First-principles data

PET-OMat-S (machine-learned potential) predicts that Sc3RuCo2Sn3 [P-62m] has a bulk modulus of 114 GPa.